First-principles data

Compound; Symmetry; System; Method; Remark; Result
Fe4NiAl5; P4/mmm; -; PBEsol+DMFT; -; "largest long-lived d-shell local moment in the paramagnetic state 0.637 μ_B; largest equal-time local magnetic moment of any d shell 1.748 μ_B; quasiparticle mass enhancement 1/Z 1.674"
GdDyV2O8; I-4m2; -; PBEsol; -; heat of formation -3.03 eV atom⁻¹
SrRuOsO6; P312; (11-20) surface, 10.5 Å film; r2SCAN; -; computed VBM–CBM gap 0.00 eV
SrMgIn3; I-4m2; (1 0 0) surface, 9.3 Å film; WC; -; electron work function 3.28 eV
Ti4FeNi; Cmmm; -; LDA; -; density of states within about 0.2 eV of the Fermi energy 1.112 states/eV per atom
Ru4FeGa5; P4/mmm; (1 0 1) surface, 11.7 Å film; HSE03; -; magnetization M 0.38 Bohr magnetons per atom
Pd3AuBi6Sb2; R-3; zinc-on-gold substitution, 1 in 4; HSE06; -; ΔE_sub 0.49 eV
TaRu3Si2; P4/mmm; (101) surface, 11.1 Å film; optB88-vdW; -; electron work function 4.63 eV
ScZr3O; R-3m; tungsten-on-zirconium substitution, 1 in 21; optPBE-vdW; doubtful: it includes the strain energy of another functional's geometry; ΔE_sub 1.93 eV
YCu2Si2; Fmmm; -; HSE12s; -; θ_D from the mean sound velocity 494.6 K
Sr2Pd3AsP2; Immm; -; PBEsol; -; density of states within about 0.4 eV of the Fermi energy 0.392 states/eV per atom
ScSbS3; P21/m; nanosheet, 2 layers; EV93; -; conduction band minimum below the vacuum level 4.30 eV